wurtzite aluminium nitride [P6_3mc], carbon dopant on a nitrogen site next to a zirconium dopant on an aluminum site (C_N–Zr_Al), charge +1, spin 1/2, about C3v symmetry, nucleus: Al with 4 N at 1.88 to 1.96 Å, 7.04 Å from the atom with the most spin | PBEsol on HSE06 geometries (remark: the isotropic part lacks core polarization) | isotropic hyperfine parameter a for ²⁷Al: 0.90 MHz | ²⁷Al dipolar hyperfine coupling b (A∥ = a_iso + 2b): 0.50 MHz